{"compound": "β-silicon nitride", "space_group": "P63/m", "system": "K at an interstitial site", "method": "r²SCAN", "remark": "this charge state isn't settled", "d_NN(K–N) at q = -1 [Å]": 2.50}
{"compound": "h-BN", "space_group": "P63/mmc", "system": "K on B's site", "method": "r2SCAN+rVV10", "d_NN(K–N) at q = -1 [Å]": 2.54, "distance of the K atom from the lattice site, charge -1 [Å]": 1.20, "d_NN(K–N) at q = -2 [Å]": 2.42, "distance of the K atom from the lattice site, charge -2 [Å]": 1.16}
{"compound": "alpha-gallium nitride", "system": "K replacing Ga", "method": "r²SCAN", "d_NN(K–N) at q = +1 [Å]": 2.36, "distance of the K atom from the lattice site, charge +1 [Å]": 0.06, "d_NN(K–N) at q = 0 [Å]": 2.35, "distance of the K atom from the lattice site, charge 0 [Å]": 0.09, "d_NN(K–N) at q = -1 [Å]": 2.30, "distance of the K atom from the lattice site, charge -1 [Å]": 0.13}